Simulation summary

| compound | system | functional | remark | mean E − E_VBM of the Ti d level in the CB [eV] | E_bottom(Ti d level in CB) − EV [eV] | E_top − E_VBM for the Ti d level in the conduction band [eV] | fractional occupation of the Ti d level in the conduction band [%] | dopant (Ti) contribution to the Ti d level within the conduction band (CB) [%] |
|---|---|---|---|---|---|---|---|---|
| 3C-SiC:Ti (F-43m, [Ti] = 3.0×10²¹ cm⁻³, 6.25% of C sites) | periodically repeated neutral impurity with 3m point symmetry, at the pure host's r2SCAN lattice constants, SOC not included | r²SCAN | not checked against measurements; the valence band edge is ill-defined | 3.63 | 2.33 | 6.31 | 0.0 | 42 |